Simulation summary

formula; case; functional; shortest bond length from Sc to the ligand's phosphoryl O [Å]; longest bond length from Sc to the ligand's phosphoryl O [Å]; Sc–OH distance [Å]; length of the shortest Sc–OH₂ bond [Å]; longest Sc–OH2 bond length [Å]
aqueous [Sc(C2H5O7P2)(OH)(H2O)3]⁻; "distorted octahedral, singlet, ligand bound by 2 phosphoryl O, protonated at alcohol O and phosphoryl O; ligand, in any protonation state: 1-hydroxyethane-1,1-diphosphonate"; B3LYP-D4/C-PCM with no outer waters; 2.039; 2.065; 1.955; 2.223; 2.274